- LuPdGe (P63mc, hexagonal): GGA-PBEsol bulk modulus B 117 GPa
- GaAl2N3 (I4/mmm, tetragonal), (100)-plane biaxial strain: -2.25%: GGA-PBEsol atomic volume 8 Å³ per atom